According to DFT-r2SCAN, MgBeSn2P4 (I-4) has an average phonon frequency of the Mg atoms of 266 cm^-1, an average phonon frequency of the Be atoms of 443 cm^-1, an average phonon frequency of the Sn atoms of 137 cm^-1 and an average phonon frequency of the P atoms of 284 cm^-1.
According to r²SCAN+rVV10, hexagonal InSSeY (P-6m2) has a phonon contribution to the Helmholtz free energy (T = 50 K) of 23 meV per atom, a phonon contribution to the Helmholtz free energy (T = 100 K) of 16 meV per atom, a phonon contribution to the Helmholtz free energy (T = 200 K) of -11 meV per atom, a phonon contribution to the Helmholtz free energy (T = 298 K) of -49 meV per atom, a phonon contribution to the Helmholtz free energy (T = 600 K) of -209 meV per atom and a phonon contribution to the Helmholtz free energy (T = 1000 K) of -482 meV per atom.